Simulation summary

## HfPd<sub>2</sub>Ge<sub>2</sub> (#139), fixed Co<sub>2</sub>HfGe<sub>2</sub> cell
r²SCAN results
density of electronic states g(E) within roughly 0.2 eV on either side of the Fermi level: 0.439 states/eV per atom

## NbRuCoAl (Pmmm)
HSE results
magnetic moment per atom: 0.28 μB/atom

## TaPtGe (P21/m)
HSE results
E<sub>f</sub>: -0.49 eV/atom

## CF<sub>2</sub>OS (#14)
r²SCAN+D3(BJ) results
remark: without LO-TO splitting
highest Γ-point phonon frequency: 1843 cm-1

## Au<sub>4</sub>Pt<sub>2</sub>Ca (#139)
HSE results
theoretical energy band gap: 0.00 eV

## Pt<sub>8</sub>VTa (#65)
HSE results
cell volume per atom: 15.1 Å³/atom

## AgCo<sub>6</sub>Ni (#123)
optPBE-vdW results
magnetic moment per atom: 1.33 μB/atom

## HgPb<sub>3</sub>S<sub>2</sub>Se<sub>2</sub> (#160)
TASK results
electron band mass: 0.20 mₑ

## PtNi8 (I4/mmm), no spin
HSE results
theoretical energy band gap: 0.00 eV

## Al<sub>5</sub>RuCuCo<sub>2</sub>Pt (#8), uniaxial strain ∥ [010]: +3%
r²SCAN results
longest Al–X distance (X = first-shell neighbor): 3.096 Å
average strain perpendicular to the loading direction: -0.792 %

## TiNb4 (C2/m)
vdW-DF-cx results
theoretical energy band gap: 0.00 eV

## Pd3O8 (R-3)
r²SCAN results
density of electronic states g(E) within roughly 0.4 eV on either side of the Fermi level: 0.465 states/eV per atom